LAK run on PbAl2HfO6 [P4/mmm] (remark: doubtful) finished: mh* (harmonic average over directions) = 0.533 m0
GGA-PBEsol run on HfO2 [P42/nmc] (remark: doubtful) finished: mh* (harmonic average over directions) = 1.234 m0
GGA-PBE run on ScInGa2O6 [Cm], +3% biaxial strain in the (001) plane, other dimensions held (remark: doubtful) finished: mh* (harmonic average over directions) = 4.956 m0
GGA-PBEsol run on ordered Sc0.5Al0.5N [Cm], +3% uniaxial strain along [001] (remark: doubtful) finished: mh* (harmonic average over directions) = 2.551 m0
WC run on CdZnSc4O8 [F-43m], at 20 GPa finished: mh* (harmonic average over directions) = 0.919 m0
mBJ run on bixbyite Al2O3 [Ia-3] finished: mh* (harmonic average over directions) = 4.118 m0
r²SCAN run on rutile SnO2 [P4_2/mnm], -1.6% biaxial strain in the (001) plane finished: mh* (harmonic average over directions) = 1.390 m0, energy relative to the unstrained structure = 6.449 meV/atom, mean in-plane stress σ∥ (positive = tensile) = -5.446 GPa
LDA run on wurtzite CuCl [P6_3mc], +1.6% uniaxial strain along [1-100], other dimensions held finished: mh* (harmonic average over directions) = 0.672 m0 [observed: unstrained CuCl (F-43m): hole mass 2 m_e]
GGA-PBEsol run on InB2N3 [Cmc2_1] (remark: doubtful) finished: mh* (harmonic average over directions) = 1.363 m0
GGA-PBEsol run on cubic double perovskite Ba2YNbO6, +2% biaxial strain in the (111) plane (remark: doubtful: the result may have an error that comes from the set-up or the analysis) finished: mh* (harmonic average over directions) = 1.458 m0
GGA-PBEsol run on BaSc2TiO6 [Imm2] finished: mh* (harmonic average over directions) = 1.612 m0, arithmetic mean of the Voigt and Reuss shear moduli = 61.52 GPa, isotropic Young's modulus in the Voigt–Reuss–Hill (VRH) scheme = 160.5 GPa, isotropic Poisson ratio (VRH) = 0.305, vL (polycrystal) = 6.683 km s⁻¹
r²SCAN run on HfWO5 [Pmn2_1], +2% biaxial strain in the (100) plane, other dimensions held finished: mh* (harmonic average over directions) = 1.563 m0, energy relative to the unstrained structure = 13.22 meV/atom, mean in-plane stress σ∥ (positive = tensile) = 7.467 GPa
GGA-PBEsol run on CaZrO2F2 [R3m] (remark: doubtful) finished: mh* (harmonic average over directions) = 5.557 m0
TPSS run on ordered Sn0.125Si0.875C [R3m] (remark: doubtful: the gap is so narrow that the bands may be inverted) finished: mh* (harmonic average over directions) = 0.600 m0
PW91 run on ZrGeSi2O8 [C2] (remark: doubtful) finished: mh* (harmonic average over directions) = 3.229 m0
GGA-PBE run on ScGa2BP4 [Pm] finished: mh* (harmonic average over directions) = 0.700 m0
GGA-PBEsol run on wurtzite AlN, at 12 GPa finished: mh* (harmonic average over directions) = 0.669 m0
GGA-PBE run on LuBiSc2O6 [R32] finished: mh* (harmonic average over directions) = 3.369 m0
LDA run on Al4As3Sb [Cm], +4.5% biaxial strain in the (010) plane, other dimensions held finished: mh* (harmonic average over directions) = 0.174 m0, energy relative to the unstrained structure = 45.78 meV/atom, mean in-plane stress σ∥ (positive = tensile) = 6.245 GPa
LDA run on MgGeO2 [C2/m], at 20 GPa finished: mh* (harmonic average over directions) = 0.591 m0
GGA-PBE run on ordered Ge0.125Si0.875C [R3m], -0.8% biaxial strain in the (0001) plane finished: mh* (harmonic average over directions) = 0.601 m0, energy relative to the unstrained structure = 2.447 meV/atom, mean in-plane stress σ∥ (positive = tensile) = -4.648 GPa
PBEsol+D3 run on ordered Mg0.5Cd0.5Cl2 [P2/m] (remark: doubtful) finished: mh* (harmonic average over directions) = 1.481 m0
r²SCAN run on BiSbSeTe2, sheet (remark: doubtful) finished: mh* (harmonic average over directions) = 0.278 m0
r²SCAN run on TlO4Cl [F-43m] (remark: doubtful) finished: mh* (harmonic average over directions) = 3.426 m0